First-principles data

transition-state theory on r2SCAN+rVV10 run on clean TiN(100) surface, reaction [C5H9O2]* + Mo(CO)6 → [C5H9O2]Mo(CO)5* + CO at a full inhibitor layer of pivalic acid (bound by tBuCOOH → C5H9O2* + ½ H2; 3.9 per nm²), supercell area 1.78 nm², p_gas = 10 Pa (remark: not checked against measurements; from a constrained structure, not a true saddle; the reference layer relaxed to a lower form; with estimated vibrations) finished: log10 of the reactive sticking probability at 250 °C = -54.6
transition-state theory on r2SCAN+rVV10 run on bare Mo(110), reaction MoF6 → MoF4* + F* + F* at a full inhibitor layer of ethanol (bound by EtOH → C2H5O* + ½ H2; 5.9 per nm²), 1.54 nm² cell, gas at 10 Pa (remark: not checked against measurements; an upper limit; the inhibitors move aside, over an unknown barrier; with estimated vibrations) finished: log10 of the reactive sticking probability at 400 °C = 0.0
transition-state theory on rev-vdW-DF2//r2SCAN+rVV10 run on bare (110) face of copper, reaction MoO2Cl2 → MoO2Cl* + Cl*, supercell area 1.08 nm², p_gas = 10 Pa (remark: this method missed its lab check on sticking probabilities; an upper limit; no saddle was found) finished: log10 of the reactive sticking probability at 250 °C = 0.0
transition-state theory on rev-vdW-DF2//r2SCAN+rVV10 run on a-SiO2 with a surface OH coverage of 4.1 per nm², reaction [C4H9O3P]H* + Ru(EtCp)(dmpd) → [C4H9O3P]Ru(EtCp)* + Hdmpd (Ru(EtCp)(dmpd) = (2,4-dimethylpentadienyl)(ethylcyclopentadienyl)ruthenium) at a full inhibitor layer of butylphosphonic acid (bound by BuPO3H2 + OH* → PC4H10O3* + H2O; 3.4 per nm²), supercell area 1.45 nm², p_gas = 10 Pa (remark: not checked against measurements; a higher saddle may lie on the way; an unconfirmed saddle; one patch of a glass that a learned potential made; the slab has a lower form; with estimated vibrations) finished: log10 of the reactive sticking probability at 250 °C = -15.0
transition-state theory on rev-vdW-DF2//r2SCAN+rVV10 run on bare (110) face of tungsten, reaction Mo(C6H6)2 → C12H11Mo* + H* (by C-H scission) at a full inhibitor layer of aniline (bound by aniline → C6H6N* + ½ H2; 2.7 per nm²), supercell area 1.48 nm², p_gas = 10 Pa (remark: not checked against measurements; a structure isn't fully relaxed; the inhibitors move aside, over an unknown barrier; with estimated vibrations) finished: log10 of the reactive sticking probability at 250 °C = -8.9
transition-state theory on HSE06-D3(BJ)//r2SCAN+rVV10 run on hydroxylated m-HfO2(-111) (2.3 terminal OH/nm², 2.3 bridging OH/nm²), reaction O-[C3H9Si]* + Ru(EtCp)2 → O-Ru(EtCp)* + [C3H9Si]EtCp (Ru(EtCp)2 = bis(ethylcyclopentadienyl)ruthenium) at a full inhibitor layer of (dimethylamino)trimethylsilane (bound by SiMe3(NMe2) + H* → SiC3H9* + C2H7N; 3.1 per nm²), supercell area 1.31 nm², p_gas = 10 Pa (remark: not checked against measurements; from a constrained structure, not a true saddle; with estimated vibrations) finished: log10 of the reactive sticking probability at 250 °C = -58.4
transition-state theory on rev-vdW-DF2//r2SCAN+rVV10 run on hydroxylated h-La2O3(0001) with 10.0 OH nm⁻², reaction MoCl5 → MoCl4* + Cl* at a full inhibitor layer of aniline (bound by aniline + OH* → C6H6N* + H2O; 3.3 per nm²), less one molecule per cell,, supercell area 1.20 nm², p_gas = 10 Pa (remark: not checked against measurements; a surface atom is drawn up, over an unknown barrier; from a constrained structure, not a true saddle; other bonds change too; the slab has a lower form; the surface has many forms, and lower ones may exist; with estimated vibrations) finished: log10 of the reactive sticking probability at 400 °C = 0.0
transition-state theory on r2SCAN+rVV10 run on a-Al2O3 with a surface OH coverage of 7.2 per nm², reaction O-H* + SiHCl3 → O-SiHCl2* + HCl, supercell area 1.11 nm², p_gas = 10 Pa (remark: this method missed its lab check on sticking probabilities; a lower path may exist; an adduct forms first, over the path's highest saddle; one patch of a glass that a learned potential made; other bonds change too; the slab has a lower form) finished: log10 of the reactive sticking probability at 250 °C = -1.3